{"formula": "monoclinic ordered Ge1.5SnSi0.5N4", "sg": "Pm, No. 6", "xc": "DFT (r2SCAN)", "enthalpy of formation [eV per atom]": -0.17}
{"formula": "3R-MoSSe", "xc": "PBE+D3(BJ)", "enthalpy of formation [eV per atom]": -0.84}
{"formula": "cubic LaY3Se4", "sg": "Pm-3m, No. 221", "xc": "PET-OMAD-S (machine-learned potential)", "enthalpy of formation [eV per atom]": -1.84}
{"formula": "orthorhombic ordered Al0.4Sc0.6N", "sg": "Immm, No. 71", "xc": "DFT (PBEsol)", "enthalpy of formation [eV per atom]": -1.73}
{"formula": "hexagonal TaSiC2", "sg": "P6_3mc, No. 186", "xc": "DFT (PBEsol)", "enthalpy of formation [eV per atom]": 0.10}
{"formula": "monoclinic ordered Cs2Sb1.5AsP0.5", "sg": "Cm, No. 8", "xc": "DFT (r2SCAN)", "remark": "doubtful: it includes the strain energy of another functional's geometry", "enthalpy of formation [eV per atom]": -0.53}
{"formula": "tetragonal BaWO4", "xc": "DFT (PBEsol)", "enthalpy of formation [eV per atom]": -2.70, "observed": "formation enthalpy = -402 kcal/mol (298 K)"}
{"formula": "monoclinic GeSeS", "sg": "Cc, No. 9", "xc": "DFT (PBEsol)", "remark": "doubtful: it includes the strain energy of another functional's geometry", "enthalpy of formation [eV per atom]": -0.27}
{"formula": "Hf3Rh3Si2Ge", "sg": "P-6", "xc": "DFT (PBE)", "enthalpy of formation [eV per atom]": -0.99}
{"formula": "orthorhombic Hf2Zr3C2N3", "sg": "Immm, No. 71", "xc": "DFT (PBEsol)", "enthalpy of formation [eV per atom]": -1.62}
{"formula": "triclinic YScGeSiO7", "sg": "P1, No. 1", "xc": "SevenNet-0 (machine-learned potential)", "enthalpy of formation [eV per atom]": -2.92}
{"formula": "orthorhombic Ca2Sn", "xc": "optB88-vdW", "remark": "doubtful: it includes the strain energy of another functional's geometry", "enthalpy of formation [eV per atom]": -0.68}
{"formula": "alpha-ThSiO4", "xc": "MACE-MPA-0 (machine-learned potential)", "enthalpy of formation [eV per atom]": -3.54, "observed": "formation enthalpy = -2117.5 kJ/mol, or -3.6577 eV/atom (thorite, 298.15 K)"}
{"formula": "monoclinic Ga4Al4N5P3", "sg": "Pm, No. 6", "xc": "DFT (PBE)", "enthalpy of formation [eV per atom]": -0.53}
{"formula": "orthorhombic Ru2CoNi", "sg": "Pmmm, No. 47", "xc": "DFT (PBEsol)", "enthalpy of formation [eV per atom]": 0.16}
{"formula": "scheelite-type PbMoO4", "xc": "rSCAN", "remark": "doubtful: it includes the strain energy of another functional's geometry", "enthalpy of formation [eV per atom]": -2.02, "observed": "formation enthalpy = -1051.9 kJ/mol (wulfenite, 298.15 K)"}
{"formula": "orthorhombic PtPdGeSi", "sg": "Pmc2_1, No. 26", "xc": "r2SCAN+SOC", "remark": "doubtful: it includes the strain energy of another functional's geometry", "enthalpy of formation [eV per atom]": -0.50}
{"formula": "monoclinic Ti3VO8", "sg": "Cm, No. 8", "xc": "DFT (PBE)", "enthalpy of formation [eV per atom]": -2.86}
{"formula": "triclinic HgSbS3", "sg": "P-1, No. 2", "case": "isolated sheet, 1L", "xc": "DFT-LDA", "enthalpy of formation [eV per atom]": -0.02}
{"formula": "rhombohedral BiRuO3", "sg": "R3c, No. 161", "xc": "DFT (PBE)", "enthalpy of formation [eV per atom]": -0.89}
{"formula": "triclinic ordered Al0.25In0.5Ga0.25P0.75As0.25", "sg": "P1, No. 1", "xc": "DFT (PBEsol)", "enthalpy of formation [eV per atom]": -0.31}
{"formula": "PdSe2", "sg": "Pa-3", "xc": "DFT-LDA", "remark": "doubtful: it includes the strain energy of another functional's geometry", "enthalpy of formation [eV per atom]": -0.31}
{"formula": "MgMn6AlGa2As3", "sg": "P-6m2", "xc": "DFT-LDA", "remark": "doubtful: it includes the strain energy of another functional's geometry", "enthalpy of formation [eV per atom]": -0.10}
{"formula": "tetragonal RuPdNiSi6", "sg": "I4mm, No. 107", "xc": "PET-OMat-S (machine-learned potential)", "enthalpy of formation [eV per atom]": -0.31}
{"formula": "trigonal Ta3VZr4C4N4", "sg": "P3m1, No. 156", "xc": "DFT (PBE)", "remark": "doubtful: it includes the strain energy of another functional's geometry", "enthalpy of formation [eV per atom]": -0.68}
{"formula": "orthorhombic ordered Cd0.5Zn0.5Te", "sg": "Pmn2_1, No. 31", "xc": "BLYP+D3(BJ)", "remark": "doubtful: it includes the strain energy of another functional's geometry", "enthalpy of formation [eV per atom]": -0.28}
{"formula": "rhombohedral ordered HgS0.5Te0.5", "sg": "R3m, No. 160", "xc": "PET-MAD-S 1.6 (machine-learned potential)", "enthalpy of formation [eV per atom]": -0.18}
{"formula": "Fe4Ni", "sg": "I4/m", "xc": "DFT (PBE)", "enthalpy of formation [eV per atom]": 0.02}
{"formula": "Hf2ZrSe3Te3", "sg": "Cm", "xc": "PBE+D3(BJ)", "enthalpy of formation [eV per atom]": -1.08}
{"formula": "orthorhombic PtPdGe2", "sg": "Pmn2_1, No. 31", "xc": "DFT (r2SCAN)", "remark": "doubtful: it includes the strain energy of another functional's geometry", "enthalpy of formation [eV per atom]": -0.46}
{"formula": "monoclinic ordered Cd0.2Zn0.8S0.8Te0.1Se0.1", "sg": "Pm, No. 6", "xc": "DFT-LDA", "remark": "doubtful: it includes the strain energy of another functional's geometry", "enthalpy of formation [eV per atom]": -0.76}
{"formula": "theta-Al2Cu", "xc": "DFT-LDA", "remark": "doubtful: it includes the strain energy of another functional's geometry", "enthalpy of formation [eV per atom]": -0.18, "observed": "formation enthalpy = -0.141 eV/atom (298 K)"}